First-principles data

Within LDA, a substitutional antimony impurity at the tellurium site in Cl2 Mg2 Te1 in R-3m, no. 166 (1 in every 7 substituted) (remark: doubtful: it includes the strain energy of another functional's geometry) is found to have a ΔE_sub of 1.62 eV.

A substitutional arsenic impurity at the sulfur site (site 4 of 4) in ordered W0.75Mo0.25SSe0.5Te0.5 in P3m1, no. 156 (1 in every 16 substituted) was studied in rVV10, where its ΔE_sub equals 1.62 eV.

Ga substituting for Mg in MgZn4S4Se in Imm2 (1 in 5) was studied in GGA-PBEsol, where its ΔE_sub equals 2.73 eV.

Within r²SCAN, a substitutional indium impurity at the tin site in Al1 La9 Sn2 in P4/mmm, no. 123 (1 in every 4 substituted) is found to have a ΔE_sub of 0.62 eV.

Within LDA, a substitutional lead impurity at the titanium site (3-fold site) in O1 Ti1 in P-62m, no. 189 (1 in every 18 substituted) (remark: doubtful: it includes the strain energy of another functional's geometry) is found to have a ΔE_sub of 4.96 eV.

Within WC, a substitutional gold impurity at the nickel site (site 1 of 2) in Ni2 P3 Zr2 in P-1, no. 2 (1 in every 8 substituted) (remark: doubtful: it includes the strain energy of another functional's geometry) is found to have a ΔE_sub of 1.89 eV.

A substitutional sulfur impurity at the tellurium site in ordered HgSe0.5Te0.5 in I-42d, no. 122 (1 in every 8 substituted) was studied in GGA-PBEsol, where its ΔE_sub equals 0.06 eV.

A substitutional arsenic impurity at the sulfur site (next to 1 Cu and 3 Sc) in Cu1 S8 Sc4 Y1 in R3m, no. 160 (1 in every 16 substituted) was studied in r²SCAN+D3(BJ)-ATM, where its ΔE_sub equals 2.94 eV.

A substitutional nitrogen impurity at the phosphorus site in ordered GaP0.25As0.75 in P-4m2, no. 115 (1 in every 4 substituted) was studied in r²SCAN+D4, where its ΔE_sub equals 1.27 eV.

A substitutional germanium impurity at the arsenic site (next to 4 Y and 2 Zr) in As4 Y3 Zr1 in Cmmm, no. 65 (1 in every 16 substituted) was studied in HSE, where its ΔE_sub equals 1.32 eV.

Within r²SCAN+rVV10, a substitutional manganese impurity at the tungsten site in wolframite-type MgWO4 in P2/c, no. 13 (1 in every 4 substituted) is found to have a ΔE_sub of 5.48 eV.

A substitutional titanium impurity at the scandium site in La3 Sc1 Zn4 in P4/mmm, no. 123 (1 in every 4 substituted) was studied in GGA-PBEsol, where its ΔE_sub equals 0.58 eV.

Within HSE, Zn substituting for Ag (6-fold site) in YAg5 in F-43m (1 in 20) is found to have a ΔE_sub of -0.43 eV.

Within rev-vdW-DF2, a substitutional sulfur impurity at the nitrogen site (site 2 of 2) in Cr1 N1 Ta1 in P31m, no. 157 (1 in every 9 substituted) (remark: doubtful: it includes the strain energy of another functional's geometry) is found to have a ΔE_sub of 0.89 eV.

Within GGA-PBEsol, a substitutional sulfur impurity at the tellurium site in Ag1 Al2 Cu1 Te4 in I-4, no. 82 (1 in every 16 substituted) is found to have a ΔE_sub of -0.70 eV.

Within rVV10, Te substituting for Se in HfSn2Se6 in R-3 (1 in 24) is found to have a ΔE_sub of 0.40 eV.

A substitutional sulfur impurity at the selenium site (6-fold site) in Sb10 Se3 in R-3m, no. 166 (1 in every 12 substituted) was studied in HSE06+D3(BJ) (remark: doubtful: it includes the strain energy of another functional's geometry), where its ΔE_sub equals -0.01 eV.

Within r²SCAN, a substitutional manganese impurity at the vanadium site in F5 H2 K2 O1 V1 in C2/c, no. 15 (1 in every 4 substituted) is found to have a ΔE_sub of 1.86 eV.

Within GGA-PBEsol, a substitutional arsenic impurity at the bismuth site in eulytite-type Bi4Ge3O12 (1 in every 8 substituted) is found to have a ΔE_sub of 0.68 eV.

A substitutional zirconium impurity at the hafnium site in Hf1 Pt1 Si1 in Pnma, no. 62 (1 in every 8 substituted) was studied in vdW-DF3-opt1 (remark: doubtful: it includes the strain energy of another functional's geometry), where its ΔE_sub equals -0.21 eV.

Within HSE, Sb substituting for Si in YAu2Si2 in I4/mmm (1 in 10) (remark: doubtful: it includes the strain energy of another functional's geometry) is found to have a ΔE_sub of 0.78 eV.

A substitutional zinc impurity at the cadmium site in Cd1 Na2 S1 Te1 in P3m1, no. 156 (1 in every 9 substituted) was studied in r²SCAN+D4, where its ΔE_sub equals 0.03 eV.

A substitutional iron impurity at the copper site (next to 3 Ca and 6 Mg) in Ca1 Cu1 Mg1 in P31m, no. 157 (1 in every 18 substituted) was studied in MACE-MPA-0 (machine-learned potential), where its ΔE_sub equals 1.44 eV.

Within GGA-PBEsol, Mg substituting for Zn in SrPtZn in P63/mmc (1 in 8) is found to have a ΔE_sub of 0.19 eV.